Calculations on an O atom (bonded to 3 In and 1 Ga; 3.41 Å from the defect) at an O vacancy (charge +2; the missing O was bonded to 2 In and 1 Ga; nearest metals In at 2.6 Å, In at 2.6 Å, Zn at 2.8 Å, In at 2.9 Å and Ga at 3.1 Å) in amorphous InGaZnO4 (cooled at 270 K/ps) with r2SCAN (remark: not checked against measurements; a learned potential made the glass; without the cell's charged background, about 0.2 eV higher per unit of positive charge; with the core hole its sign may differ) yield an initial-state O 1s core-level shift (CLS) from the mean O binding energy in the defect-free film of 0.68 eV and an initial-state O 1s core-level shift (CLS) from the same atom's binding energy in the pristine structure of 0.17 eV.